Ba₂LaRh (P4/nmm, tetragonal), (101) surface plane, 8.0 Å thick film
functional: r2SCAN
surface formation energy: 0.56 J m⁻²

MgRhCoSi (F-43m, cubic), (110) surface plane, 8.2 Å thick film
functional: LDA
remark: doubtful: it includes the strain energy of another functional's geometry
surface formation energy: 1.75 J m⁻²